Mn substituting for V in paramontroseite VO2 (space group Pnma) (12.5% Mn) was studied in r2SCAN meta-GGA, where its density of electronic states g(E) within roughly 0.4 eV on either side of the Fermi level equals 0.357 states/eV per atom, its degree of spin polarisation around EF equals 99.48 %, its total spin moment per cell equals 10 μ_B and its maximum site-projected spin moment equals 3.127 μ_B. Ti₈MnWCo₂ (space group C2/m) was studied in HSE06 hybrid DFT, where its density of electronic states g(E) within roughly 0.4 eV on either side of the Fermi level equals 0.802 states/eV per atom. Within HSEsol, TiCoAs (space group Pnma) is found to have a density of electronic states g(E) within roughly 0.4 eV on either side of the Fermi level of 0.252 states/eV per atom. Neutral Agᵢ in Sr₂Ag₄In₃Al (space group P4̄m2) (30-atom supercell) was studied in HSE06 hybrid DFT, where its density of electronic states g(E) within roughly 0.4 eV on either side of the Fermi level equals 0.399 states/eV per atom. ordered Mg₂.₅Zn₀.₅Ga (space group P6₃/mmc) was studied in HISS, where its density of electronic states g(E) within roughly 0.4 eV on either side of the Fermi level equals 0.224 states/eV per atom. Within DFT (PBEsol), neutral Sb(Ga) (site 6 of 6) in Ga₃AlN₂Sb₂ (space group P1) (32-atom supercell) is found to have a density of electronic states g(E) within roughly 0.4 eV on either side of the Fermi level of 0.230 states/eV per atom. A neutral In vacancy in BaAuIn2Ge (space group I4mm) (25-atom cell) was studied in r²SCAN+SOC, where its density of electronic states g(E) within roughly 0.4 eV on either side of the Fermi level equals 0.325 states/eV per atom. Within HSE06 hybrid DFT, Ti3In (space group Pm-3n) is found to have a density of electronic states g(E) within roughly 0.4 eV on either side of the Fermi level of 0.991 states/eV per atom. S(Se) (site 5 of 5) in SnPt₄Se₁₀ (space group P3̄m1) (2.5% S substitution) was studied in r²SCAN+D3(BJ) (remark: doubtful: differences from other cells or methods may come from unequal k-meshes, smearings or other settings), where its density of electronic states g(E) within roughly 0.4 eV on either side of the Fermi level equals 0.148 states/eV per atom. Within rev-vdW-DF2, Ta₄W₃Mo₄ (space group C2/m) is found to have a density of electronic states g(E) within roughly 0.4 eV on either side of the Fermi level of 0.546 states/eV per atom. Within DFT (PBEsol), a neutral Rh vacancy (site 1 of 4) in Sc2TaRh9 (space group P4/mmm) (48-atom cell) is found to have a density of electronic states g(E) within roughly 0.4 eV on either side of the Fermi level of 0.928 states/eV per atom. Within vdW-DF-cx, Fe(Cu) (next to 4 Ag and 8 Al) in AgCu₃Al₁₂ (space group Fmmm) (substitution level 1/6) is found to have a density of electronic states g(E) within roughly 0.4 eV on either side of the Fermi level of 0.341 states/eV per atom.